Computed values

amorphous InGaZnO4 of low density (5.24 g/cm³), O atom (bonded to 2 Ga and 1 Zn at 1.81 to 2.05 Å), defect-free, quenched sample 3 | HSE06 on r2SCAN geometries (remark: such values missed their lab check; a learned potential made the glass) | electric quadrupole coupling constant C_Q of the O-17 nucleus 5.66 MHz